Computed values

formula & case & theory & Eckart transmission coefficient for the highest-energy transition state at 100 °C & Eckart transmission coefficient for the highest-energy transition state at 200 °C & Eckart transmission coefficient for the highest-energy transition state at 300 °C & Eckart transmission coefficient for the highest-energy transition state at 400 °C \\
\hline
gas-phase ligand exchange Rh(acac)(cod) + Al(CH3)2Cl → Rh(cod)Cl + Al(acac)(CH3)2 & acac: acetylacetonate, cod: 1,5-cyclooctadiene & ωB97M-V//ωB97X-D3(BJ) & 1 & 1 & 1 & 1 \\
gas-phase ligand exchange via proton transfer TiI4 + CH3C(O)OH → Ti(CH3C(O)O)I3 + HI & - & ωB97M-V//ωB97X-D3(BJ) & 1 & 1 & 1 & 1 \\
gas-phase ligand exchange Ti(N(CH3)2)3Cp + AlCl3 → Ti(N(CH3)2)2CpCl + Al(N(CH3)2)Cl2 & - & ωB97M-V//ωB97X-D3(BJ) & 1 & 1 & 1 & 1 \\
gas-phase silylation Mo(CH2CHCH2)Cp(CO)2 + SiH2Cl2 → Mo(SiHCl2)Cp(CO)2 + CH3CHCH2 & - & ωB97M-V//ωB97X-D3(BJ) & 1.1 & 1.1 & 1.1 & 1 \\
the gas-phase ligand exchange W((CH3)3CN)2(N(CH3)2)2 + BH3 → WH((CH3)3CN)2(N(CH3)2) + BH2N(CH3)2 & - & ωB97M-V//ωB97X-D3(BJ) & 1 & 1 & 1 & 1 \\
SnCl4 + HBr → SnBrCl3 + HCl (gas-phase protonolysis) & - & ωB97M-V//ωB97X-D3(BJ) & 1.2 & 1.1 & 1.1 & 1.1 \\
gas-phase abstraction Rh(EtCp)(cod) + OH → Rh(cyclo[C(CH2CH2)CHCHCHCH])(cod) + H2O & cod: 1,5-cyclooctadiene & ωB97M-V//ωB97X-D3(BJ) & 1.3 & 1.2 & 1.1 & 1.1 \\
oxidative addition reaction RuCl2(CO)2 + H2O → RuH(OH)Cl2(CO)2 in the gas phase & - & ωB97M-V//ωB97X-D3(BJ) & 1.8 & 1.4 & 1.3 & 1.2 \\
reaction SiH2(CH3)(N(CH3)2) + H2 → SiH3N(CH3)2 + CH4 in the gas phase & - & ωB97M-V//ωB97X-D3(BJ) & 9.7 & 3.1 & 2 & 1.6 \\
gas-phase abstraction MoO2(acac)2 + OH → MoO2(CH3C(O)CHC(CH2)O)(acac) + H2O & acac: acetylacetonate & ωB97M-V//ωB97X-D3(BJ) & 1 & 1 & 1 & 1 \\
the gas-phase abstraction IrCl(CO)3 + SiCl3 → Ir(CO)3 + SiCl4 & - & ωB97M-V//ωB97X-D3(BJ) & 1 & 1 & 1 & 1 \\
the gas-phase protolysis Ni(EtCp)2 + HI → Ni(EtCp)I + EtCpH & EtCpH: 1-ethylcyclopentadiene & ωB97M-V//ωB97X-D3(BJ) & 2.1 & 1.6 & 1.4 & 1.2 \\
gas-phase silyl group transfer between GeH4 and SiHCl3 producing GeH3SiCl3 and H2 & - & ωB97M-V//ωB97X-D3(BJ) & 4.8 & 2.3 & 1.7 & 1.5 \\
ligand-exchange pathway from WH2Br3 + AlH3 to WH3Br2 + AlH2Br in the gas phase & - & ωB97M-V//ωB97X-D3(BJ) & 1 & 1 & 1 & 1 \\
gas-phase protolysis SiH(N(CH3)2)3 + CH3SH → SiH(N(CH3)2)2(SCH3) + HN(CH3)2 & - & ωB97M-V//ωB97X-D3(BJ) & 1 & 1 & 1 & 1 \\
the gas-phase protolysis SnCl4 + (CH3)2NNH2 → Sn(CH3N(CH3)NH)Cl3 + HCl & - & ωB97M-V//ωB97X-D3(BJ) & 1 & 1 & 1 & 1 \\
Ta(CH3)Cl2F2 + HF → TaCl2F3 + CH4 (gas-phase protonolysis) & - & ωB97M-V//ωB97X-D3(BJ) & 1.3 & 1.2 & 1.1 & 1.1 \\
the gas-phase protolysis Si(CH3)4 + N2H4 → Si(CH3)3(NHNH2) + CH4 & - & ωB97M-V//ωB97X-D3(BJ) & 1.5 & 1.3 & 1.2 & 1.1 \\
gas-phase protolysis TaH3Cp2 + HCOOH → TaH2(HCOO)Cp2 + H2 & - & ωB97M-V//ωB97X-D3(BJ) & 1.3 & 1.2 & 1.1 & 1.1 \\
the gas-phase protolysis SiFI3 + HI → SiI4 + HF & - & ωB97M-V//ωB97X-D3(BJ) & 1 & 1 & 1 & 1 \\
InCl3 + CH3SH → In(CH3S)Cl2 + HCl (gas-phase protonolysis) & - & ωB97M-V//ωB97X-D3(BJ) & 1 & 1 & 1 & 1 \\
Sn(CH3)2I2 + HI → Sn(CH3)I3 + CH4 (gas-phase protonolysis) & - & ωB97M-V//ωB97X-D3(BJ) & 2.9 & 1.8 & 1.5 & 1.3 \\
gas-phase ligand exchange via proton transfer HfI4 + (CH3)3CNH2 → Hf((CH3)3CNH)I3 + HI & - & ωB97M-V//ωB97X-D3(BJ) & 1 & 1 & 1 & 1 \\
the gas-phase protolysis Rh(cod)Cp + PH3 → Rh(PH2)(cod) + CpH & cod: 1,5-cyclooctadiene & ωB97M-V//ωB97X-D3(BJ) & 1 & 1 & 1 & 1 \\